Simulation summary

Q: What does r2SCAN+rVV10 give for Pb₂MgAs₂ (No. 36)?
A: The electron effective mass m* is 0.40 m_0.

Q: What does r2SCAN+rVV10 give for La2SnI2 (P-3m1)?
A: The electron effective mass m* is 0.36 m_0.

Task: estimate the r2SCAN+rVV10 result for C₈H₁₁ClCoN₃O₅P (No. 12).
Answer: electron effective mass m* 23.00 m_0

Task: estimate the DFT-r2SCAN result for ScAgSeS (No. 8).
Answer: electron effective mass m* 0.59 m_0

Q: What does r2SCAN+U give for Fe₅Sr₆O₁₅ (No. 1)?
A: The electron effective mass m* is 12.00 m_0.

Q: What does DFT-r2SCAN give for LiGeTaO5 (C2/c)?
A: The electron effective mass m* is 1.30 m_0.

Task: estimate the r2SCAN+rVV10 result for Cs4K3LiBr8 (R-3m).
Answer: electron effective mass m* 0.40 m_0

Q: What does DFT-r2SCAN give for Na4Au2BiP (Amm2)?
A: The electron effective mass m* is 0.19 m_0.

Task: estimate the r2SCAN+rVV10 result for Cs3Pb2I2Cl5 (I4/mmm).
Answer: electron effective mass m* 0.43 m_0

Q: What does r2SCAN+rVV10 give for Np₂CeCs₂Se₆ (No. 12)?
A: The electron effective mass m* is 1.90 m_0.

Task: estimate the r2SCAN+rVV10 result for VCsAt₃ (No. 194).
Answer: electron effective mass m* 2.70 m_0

Task: estimate the r2SCAN+rVV10 result for C5H11F3N2 (P-1).
Answer: electron effective mass m* 5.10 m_0